Simulation summary

Formula	Space group	Case	Functional	Remark	Intrinsic resistivity at 300 K [μΩ-cm]
Ta2TiMoP4	Pmm2	-	r2SCAN meta-GGA	doubtful	39
Zr2AuAg	Pmmm	-	r2SCAN meta-GGA	-	27
MgHfNi4	F-43m	-	r2SCAN meta-GGA	-	23
MgYRhCu	F-43m	-	r2SCAN meta-GGA	-	27
TaIrGe	P-6m2	at the lattice parameters of HfIrGe	r2SCAN meta-GGA	-	41
Hf2BSe	R3m	-	r2SCAN meta-GGA	-	36
Nb2ZrC3	Immm	-	r2SCAN meta-GGA	-	25
W2Ru2CuAl3	P4mm	-	r2SCAN meta-GGA	-	58
Ta2Nb2CN	P-3m1	-	r2SCAN meta-GGA	-	19
TiCoAl	I4mm	uniaxial [001] strain of -1.5%	r2SCAN meta-GGA	-	53
Zr6Si2P	P-62m	at the lattice parameters of Zr6Al2P	GGA-PBEsol	-	34
Ta2CN	Amm2	-	r2SCAN meta-GGA	-	46
Ir2PtCuAl2	C2	-	GGA-PBEsol	-	11
SrPdCu2	R-3m	-	r2SCAN meta-GGA	-	9
Lu4CS2	Cmmm	-	GGA-PBEsol	-	24
Sc2GeTe	R-3m	-	GGA-PBEsol	-	20